First-principles data

Compound & Case & Method & Remark & Total ionization cross section at an incident electron energy of 70 eV [Å²] & Total ionization cross section at an incident electron energy of 100 eV [Å²] & Total ionization cross section at an incident electron energy of 200 eV [Å²] & Total ionization cross section at an incident electron energy of 500 eV [Å²] & Total ionization cross section at an incident electron energy of 1000 eV [Å²] \\
\hline
gaseous SeMe(NEt2) & name: (diethylamido)(methyl)selenium & binary-encounter-Bethe (BEB) theory on Hartree-Fock orbitals with an ωB97M-V threshold & not checked against measurements & 20.0 & 19.3 & 15.1 & 8.73 & 5.27 \\
gaseous ZnEt2(NHMe2) & name: (dimethylamine)diethylzinc & binary-encounter-Bethe (BEB) theory on G0W0 levels//ωB97X-D3(BJ) & not checked against measurements & 24.3 & 23.9 & 19.5 & 11.9 & 7.37 \\
gaseous WHF & name: fluorohydridotungsten & binary-encounter-Bethe (BEB) theory on G0W0 levels//ωB97X-D3(BJ) & not checked against measurements & 7.76 & 7.56 & 6.12 & 3.69 & 2.26 \\
gaseous Ru(C2Me2)(CO)3 & name: (2-butyne)tricarbonylruthenium & binary-encounter-Bethe (BEB) theory on G0W0 levels//ωB97X-D3(BJ) & not checked against measurements & 25.4 & 25.1 & 20.6 & 12.4 & 7.61 \\
gaseous B(CO) & name: carbonylboron & binary-encounter-Bethe (BEB) theory on G0W0 levels//ωB97X-D3(BJ) & not checked against measurements & 4.97 & 4.92 & 4.02 & 2.42 & 1.49 \\
gaseous Al(MeCp)Me2 & name: dimethyl(methylcyclopentadienyl)aluminium & binary-encounter-Bethe (BEB) theory on G0W0 levels//ωB97X-D3(BJ) & not checked against measurements & 24.9 & 23.8 & 18.4 & 10.6 & 6.37 \\
gaseous GeCl3(dmp) & name: trichloro(3-dimethylaminopropyl)germane & binary-encounter-Bethe (BEB) theory on G0W0 levels//ωB97X-D3(BJ) & not checked against measurements & 30.3 & 29.1 & 22.6 & 13.0 & 7.83 \\
gaseous SiCl2(OMe2) & name: dichloro(dimethyl ether)silicon & binary-encounter-Bethe (BEB) theory on G0W0 levels//ωB97X-D3(BJ) & not checked against measurements & 18.4 & 17.6 & 13.7 & 7.87 & 4.73 \\